Calculated properties

[r2SCAN] Ta impurity at the fcc Cu Σ9[1-10](111)/(-1-15) asymmetric tilt grain boundary, area per solute atom of 1.00 nm² (remark: not checked against measurements): energy change on moving the solute from a substitutional site in bulk Cu to its most stable site on either fracture surface = -0.22 eV
[r2SCAN] tungsten at the coincidence-lattice interface of copper (111) with the titanium-terminated (111) face of TiN, Γ = 1/0.66 atoms/nm², 4:3 interface supercell, twisted by 30°, TiN lattice strained -2.4% and -2.4% (remark: not checked against measurements; an idealized interface, with no sites tried inside the TiN; the conductor would break within itself first): free-surface segregation energy of a solute from a substitutional site in bulk Cu to the TiN fracture surface (negative if bound) = 0.69 eV
[r2SCAN] P at the coincidence interface of Cu(111) with Al-terminated wurtzite AlN(0001), one solute atom per 0.72 nm², matched at 13:9 surface cells, rotated by 13.9°, AlN strained by -2.2% and -2.2% (remark: not checked against measurements; an idealized interface, with no sites tried inside the AlN; the conductor would break within itself first; includes a transfer of charge that parted faces wouldn't have): free-surface segregation energy of a solute from a substitutional site in bulk Cu to the AlN fracture surface (negative if bound) = -2.44 eV